formula & symmetry & functional & remark & result \\
\hline
Zn$_{4}$SSe$_{2}$Te & No. 156 & hybrid DFT (HSE06) & - & calculated smallest direct gap 1.378 eV \\
Sn$_{3}$InN & No. 221 & r2SCAN+rVV10 & - & formation energy 0.47 eV per atom \\
LiFeO$_{3}$ & No. 148 & DFT (PBEsol) & - & mean electron effective mass 2.65 electron masses \\
BaCa$_{2}$ZnO$_{4}$ & No. 65 & PBEsol+U & - & mean electron effective mass 0.65 electron masses \\
WV3N4 & P3m1 & DFT (PBEsol) & - & bulk modulus 268 GPa \\
Nb3VO10 & Pm & OFR2 & doubtful: it includes the strain energy of another functional's geometry & energy of mixing from V2O5 and Nb2O5 in the Pmmn structure 12.12 meV/atom \\
MgCd$_{2}$Pd$_{3}$Zn$_{2}$ & No. 71 & PET-MAD-S 1.6 (machine-learned potential) & - & bulk modulus 104 GPa \\
CaV$_{2}$PdO$_{8}$ & No. 147 & r2SCAN+D3(BJ)-ATM & - & lowest optical phonon at the zone centre (negative if imaginary) -58.52 cm⁻¹; mean electronic relative permittivity 5.567; long-wavelength refractive index (mean over directions) 2.360; birefringence (extraordinary less ordinary index) -0.208 \\
Mg$_{3}$TiAg$_{4}$ & No. 123 & MACE-MPA-0 (machine-learned potential) & - & lowest optical phonon at the zone centre (negative if imaginary) 54.44 cm⁻¹ \\
cubic zinc dioxide & - & DFT (r2SCAN) & - & mean lattice thermal conductivity at 300 K 12.64 W/(m K); mean lattice thermal conductivity at 300 K with a single isotope of each element 12.93 W/(m K) \\
MoInO4 & Cmmm & PBEsol+DMFT & - & largest lasting moment of a d shell in the paramagnet 0.929 μB; largest instantaneous moment of a d shell 1.650 μB \\
MgZr$_{2}$Si & No. 123 & SG4 & - & formation energy -0.34 eV per atom \\